Calculated properties

DFT-PBEsol run on cubic W₆IrRh (space group Pm3̄) finished: density of states within about 0.2 eV of the Fermi energy = 1.004 states/eV per atom, VRH shear modulus G = 134.7 GPa, Young's modulus (Voigt–Reuss–Hill average) = 355.4 GPa, elastic stiffness c11 = 628.9 GPa, elastic stiffness c12 = 175.6 GPa, elastic stiffness c44 = 93.82 GPa
DFT-PBEsol run on SbGa3P2As2 (space group Cm) finished: density of states within about 0.2 eV of the Fermi energy = 0.076 states/eV per atom
HSEsol run on orthorhombic PdAu₅Zn₄ (space group Cmmm) finished: density of states within about 0.2 eV of the Fermi energy = 0.239 states/eV per atom
DFT-PBEsol run on tetragonal Ca₅Au₄Mg (space group P4/mmm), -1.2% uniaxial strain along [001] finished: density of states within about 0.2 eV of the Fermi energy = 0.656 states/eV per atom, energy difference ΔE with respect to the unstrained lattice = 0.446 meV/atom, stress along the uniaxial loading direction (positive for tension) = -0.474 GPa
DFT-r2SCAN run on tetragonal Sr₂Rh₄NiP₃ (space group P4̄m2) finished: density of states within about 0.2 eV of the Fermi energy = 0.554 states/eV per atom, spin polarisation near the Fermi level = 2.14 %, largest local magnetic moment (spin contribution) = 0.599 μ_B
TASK run on LaCuO3 (space group R-3c) finished: density of states within about 0.2 eV of the Fermi energy = 0.245 states/eV per atom
DFT-PBEsol run on tetragonal NiAg₈ (space group I4/mmm), +4.5% shear strain between [001] and [100] finished: density of states within about 0.2 eV of the Fermi energy = 0.336 states/eV per atom, energy difference ΔE with respect to the unstrained lattice = 6.429 meV/atom, stress in shear = 2.799 GPa
HISS run on NbSnPtTe6 (space group R3), +2% biaxial strain in the (0001) plane finished: density of states within about 0.2 eV of the Fermi energy = 0.340 states/eV per atom
WC run on cubic Ba₄Pd (space group Pm3̄m) finished: density of states within about 0.2 eV of the Fermi energy = 0.860 states/eV per atom
rMS-RPBEl run on tetragonal La₂RhIn₄Pb₂ (space group I4/mmm) finished: density of states within about 0.2 eV of the Fermi energy = 0.406 states/eV per atom
DFT-PBEsol run on Hf3Zr2C4N (space group R3m) finished: density of states within about 0.2 eV of the Fermi energy = 0.167 states/eV per atom
GFN1-xTB (tight binding) run on monoclinic NbWMoSe₆ (space group Cm) finished: density of states within about 0.2 eV of the Fermi energy = 0.694 states/eV per atom
DFT-r2SCAN run on tetragonal InGaAlP₃ (space group I4mm) finished: density of states within about 0.2 eV of the Fermi energy = 0.257 states/eV per atom
revTPSS run on BaCuSO6 (space group P312) finished: density of states within about 0.2 eV of the Fermi energy = 0.435 states/eV per atom, spin polarisation near the Fermi level = 92.63 %, largest local magnetic moment (spin contribution) = 0.392 μ_B
WC run on tetragonal Zr₂O (space group P4₂/mnm) finished: density of states within about 0.2 eV of the Fermi energy = 0.520 states/eV per atom
DFT-PBEsol run on tetragonal Fe₅Ga₂Al (space group I4/mmm), spins ferromagnetic finished: density of states within about 0.2 eV of the Fermi energy = 1.151 states/eV per atom, spin polarisation near the Fermi level = -49.60 %, largest local magnetic moment (spin contribution) = 2.404 μ_B
r²SCAN+rVV10 run on C15 HfW₂, on the lattice of TaW2 finished: density of states within about 0.2 eV of the Fermi energy = 0.367 states/eV per atom
BEEF-vdW run on tetragonal BiO₂ (space group I4₁/amd) finished: density of states within about 0.2 eV of the Fermi energy = 0.268 states/eV per atom, VRH shear modulus G = 16.93 GPa, Young's modulus (Voigt–Reuss–Hill average) = 47.98 GPa, total energy with respect to the C2/c structure = 49.86 meV/atom, ν_VRH = 0.417
optB88-vdW run on tetragonal CuTi₄Al₅ (space group P4/mmm), +1.5% shear strain between [001] and [110] finished: density of states within about 0.2 eV of the Fermi energy = 0.735 states/eV per atom
DFT-HSE06 run on tetragonal Ti₂CoZn (space group P4/mmm) finished: density of states within about 0.2 eV of the Fermi energy = 0.638 states/eV per atom, Fermi-surface average of vF = 3.340 10⁵ m/s
vdW-DF3-opt1 run on orthorhombic TcPt₃O₆ (space group Cmmm), +1.5% biaxial strain in the (010) plane finished: density of states within about 0.2 eV of the Fermi energy = 0.437 states/eV per atom, energy difference ΔE with respect to the unstrained lattice = 5.008 meV/atom, mean biaxial stress (tension positive) = 5.115 GPa
r²SCAN+rVV10 run on hexagonal ordered Cd₂PdGa₀.₅Al₀.₅ (space group P6̄m2) finished: density of states within about 0.2 eV of the Fermi energy = 0.212 states/eV per atom
DFT-PBEsol run on WIr4 (space group I4/m), on the lattice of WAu4 finished: density of states within about 0.2 eV of the Fermi energy = 1.006 states/eV per atom
DFT-HSE06 run on cubic BaTaO₃ (space group Pm3̄m), on the lattice of BaPuO3 finished: density of states within about 0.2 eV of the Fermi energy = 0.278 states/eV per atom
SOGGA run on hexagonal BaRuO₃ (space group P6₃mc) finished: density of states within about 0.2 eV of the Fermi energy = 0.701 states/eV per atom
PBEsol+SOC run on tetragonal HfVRuNi (space group P4mm), on the lattice of HfTiRuNi finished: density of states within about 0.2 eV of the Fermi energy = 1.106 states/eV per atom, largest local magnetic moment (spin contribution) = 0.551 μ_B, highest atom-resolved orbital moment mL in absolute value = 0.014 μ_B
PBEsol+SOC run on tetragonal MoIr₅Si₄ (space group P4/mmm) finished: density of states within about 0.2 eV of the Fermi energy = 0.450 states/eV per atom
AM05 run on orthorhombic Si₂CGe (space group Pmc2₁), -1.5% biaxial strain in the (100) plane finished: density of states within about 0.2 eV of the Fermi energy = 0.064 states/eV per atom, energy difference ΔE with respect to the unstrained lattice = 5.945 meV/atom, mean biaxial stress (tension positive) = -4.510 GPa
DFT-PBEsol run on HfMoCN (space group R3m) finished: density of states within about 0.2 eV of the Fermi energy = 0.374 states/eV per atom, Fermi-surface average of vF = 5.222 10⁵ m/s
OFR2 run on hexagonal Ni₃AuInBi (space group P6̄m2) finished: density of states within about 0.2 eV of the Fermi energy = 0.573 states/eV per atom
DFT-r2SCAN run on orthorhombic Nb₃WMo₃ (space group Fmm2), -2.25% uniaxial strain along [010] finished: density of states within about 0.2 eV of the Fermi energy = 0.570 states/eV per atom, energy difference ΔE with respect to the unstrained lattice = 6.148 meV/atom, stress along the uniaxial loading direction (positive for tension) = -5.356 GPa
SCAN+rVV10 run on orthorhombic AuZn₃ (space group Pmm2) finished: density of states within about 0.2 eV of the Fermi energy = 0.208 states/eV per atom, Fermi-surface average of vF = 12.48 10⁵ m/s